formula	case	functional	remark	nuclear quadrupole coupling constant C_Q of ⁷¹Ga [MHz]
amorphous Ga-Zn oxide (Ga:Zn = 5:1)	Ga atom (bonded to 4 O; 3.02 Å from the defect) at interstitial H (charge -1; as a hydroxyl; nearest metals Ga at 2.4 Å, Ga at 2.5 Å, Zn at 2.8 Å, Ga at 2.9 Å and Ga at 3.0 Å)	LAK on r²SCAN geometries	such values missed their lab check; a learned potential made the glass; metals trap two of the electrons; includes a lasting rearrangement of the glass	15.0
amorphous In-Ga oxide (In:Ga = 1:5)	Ga atom (bonded to 4 O; 3.21 Å from the defect) at interstitial H (charge -1; as a hydroxyl; nearest metals Ga at 2.5 Å, Ga at 2.6 Å, Ga at 2.8 Å, Ga at 3.0 Å and Ga at 3.2 Å)	LAK on r²SCAN geometries	such values missed their lab check; a learned potential made the glass; metals trap two of the electrons, and in HSE06 such forms are almost never as stable as charge +1; includes a lasting rearrangement of the glass	-17.9